Computed values

Formula	Case	Functional	Remark	Initial-state Hf 4f BE with the defect minus that without it, for one atom 2.2 Å from the defect center [eV]	Initial-state Ti 2p BE with the defect minus that without it, for one atom 2.2 Å from the defect center [eV]	Initial-state Hf 4f BE with the defect minus that without it, for one atom 2.3 Å from the defect center [eV]	Initial-state O 1s BE with the defect minus that without it, for one atom 2.6 Å from the defect center [eV]	Initial-state O 1s BE with the defect minus that without it, for one atom 2.7 Å from the defect center [eV]	Defect-induced initial-state O 1s binding-energy shift averaged over 2 atoms 2.8 Å from the defect center (lower-valued of 2 site types at that distance) [eV]
monoclinic HfO2(010) sandwiched between TiN(001) electrodes with an excess of 3.7 O atoms/nm²	F on O's site (2.0 Å into the monoclinic HfO2(010) from the electrode's outer plane; nearest its centre are F at 0.0 Å, Hf at 2.2 Å and Ti at 2.2 Å) in a stack	PBEsol on r2SCAN geometries	atoms' shifts narrowly missed their lab check; one small model of the interface	0.22	-0.40	0.17	0.11	0.03	0.07